ZnBeGe<sub>2</sub>As<sub>4</sub> (No. 121)
functional: r2SCAN+rVV10
ΔH<sub>f</sub>: -0.2 eV/atom

TaSc<sub>3</sub>N<sub>4</sub> (No. 65)
functional: r2SCAN
ΔH<sub>f</sub>: -2.0 eV/atom

Bi<sub>3</sub>SbTe<sub>6</sub> (No. 160)
functional: r2SCAN+rVV10
ΔH<sub>f</sub>: -0.2 eV/atom

PdRuSr<sub>4</sub> (No. 15)
functional: r2SCAN
ΔH<sub>f</sub>: 0.0 eV/atom

Ag2InGaS4 (I-42m)
functional: HSE06
ΔH<sub>f</sub>: -0.6 eV/atom

YPt7Sb2 (I4/mmm)
functional: r2SCAN
ΔH<sub>f</sub>: -0.6 eV/atom

V<sub>2</sub>TiN (No. 129)
functional: r2SCAN
ΔH<sub>f</sub>: -1.0 eV/atom

TlPm3Te2 (C2/c)
functional: r2SCAN+rVV10
ΔH<sub>f</sub>: -1.3 eV/atom

IrMnO<sub>4</sub> (No. 109)
functional: r2SCAN
ΔH<sub>f</sub>: -1.5 eV/atom

Hf4CN3 (R-3m)
functional: r2SCAN
ΔH<sub>f</sub>: -1.8 eV/atom

CsYZnTe3 (Cmcm)
functional: r2SCAN+rVV10
ΔH<sub>f</sub>: -1.3 eV/atom

AgCaPO<sub>4</sub> (No. 63)
functional: r2SCAN
ΔH<sub>f</sub>: -2.4 eV/atom

CuBeGaSe3 (C2221)
functional: r2SCAN
ΔH<sub>f</sub>: -0.7 eV/atom

BiSc<sub>2</sub>Se (No. 194)
functional: r2SCAN+rVV10
ΔH<sub>f</sub>: -1.3 eV/atom

PbK<sub>6</sub>Se<sub>4</sub> (No. 186)
functional: r2SCAN
ΔH<sub>f</sub>: -1.2 eV/atom

SnPO<sub>4</sub>F (No. 62)
functional: r2SCAN
ΔH<sub>f</sub>: -2.3 eV/atom

Ti3C (Immm)
functional: r2SCAN
ΔH<sub>f</sub>: -0.5 eV/atom

arsenic telluride (As<sub>2</sub>Te<sub>3</sub>) (No. 62)
functional: HSE06+D3
ΔH<sub>f</sub>: 0.1 eV/atom
experimental value: As2Te3 (monoclinic, C2/m): formation enthalpy -37.7 kJ/mol (298.15 K)

CdAg<sub>4</sub>Sr (No. 65)
functional: r2SCAN
ΔH<sub>f</sub>: -0.2 eV/atom

SrAl4O7 (Pnma)
functional: r2SCAN
ΔH<sub>f</sub>: -3.2 eV/atom

NaP<sub>5</sub> (No. 62)
functional: r2SCAN
ΔH<sub>f</sub>: -0.2 eV/atom

LaCaN<sub>4</sub> (No. 141)
functional: r2SCAN
ΔH<sub>f</sub>: -0.8 eV/atom

PdK<sub>2</sub>P<sub>2</sub> (No. 63)
functional: HSE06
ΔH<sub>f</sub>: -0.6 eV/atom

V<sub>3</sub>Ti<sub>2</sub>Li<sub>3</sub>O<sub>10</sub> (No. 1)
functional: r2SCAN+U
ΔH<sub>f</sub>: -2.7 eV/atom

Zn<sub>2</sub>MnSr<sub>2</sub>As<sub>2</sub>O<sub>2</sub> (No. 139)
functional: r2SCAN
ΔH<sub>f</sub>: -1.6 eV/atom

Pb<sub>2</sub>ZnCdAs<sub>4</sub> (No. 82)
functional: r2SCAN+rVV10
ΔH<sub>f</sub>: -0.1 eV/atom

Sr<sub>3</sub>Na<sub>2</sub>P<sub>4</sub> (No. 14)
functional: r2SCAN+rVV10
ΔH<sub>f</sub>: -1.0 eV/atom

Pd<sub>2</sub>MgSb (No. 225)
functional: PBEsol
ΔH<sub>f</sub>: -0.6 eV/atom

InZn<sub>2</sub>NaTe<sub>4</sub> (No. 121)
functional: r2SCAN+rVV10
ΔH<sub>f</sub>: -0.6 eV/atom

CuRhNd<sub>2</sub> (No. 11)
functional: r2SCAN
ΔH<sub>f</sub>: -0.5 eV/atom

HgY (No. 221)
functional: r2SCAN
ΔH<sub>f</sub>: -0.6 eV/atom

LaRh3P (P4mm)
functional: r2SCAN
ΔH<sub>f</sub>: -1.0 eV/atom